DFT results

one cobalt atom adsorbed on the bare (0001) face of β-phase Si₃N₄
functional: r2SCAN+rVV10
remark: the surface is metastable, as it has a lower form
distance to the nearest N atom (at the easiest hop's saddle): 1.88 Å
height above the clean surface's outermost atom (at the easiest hop's saddle): 0.84 Å
Bader charge (at the easiest hop's saddle): 0.52 e
magnitude of its Hirshfeld spin moment (at the easiest hop's saddle): 2.36 μB

a single Hf adatom on bare tetragonal W2N(001), of the β-Mo2N type
functional: rev-vdW-DF2
remark: the surface is metastable, as it has a lower form
distance to the nearest N atom (at the easiest hop's saddle): 2.53 Å
height above the clean surface's outermost atom (at the easiest hop's saddle): 1.77 Å
Bader charge (at the easiest hop's saddle): 0.73 e
magnitude of its Hirshfeld spin moment (at the easiest hop's saddle): 0.00 μB

isolated Os adatom on the bare AlN(101̄0) surface
functional: r2SCAN+rVV10
remark: functionals disagree on its spin
distance to the nearest N atom (at the easiest hop's saddle): 1.90 Å
height above the clean surface's outermost atom (at the easiest hop's saddle): 1.52 Å
Bader charge (at the easiest hop's saddle): -0.51 e
magnitude of its Hirshfeld spin moment (at the easiest hop's saddle): 1.79 μB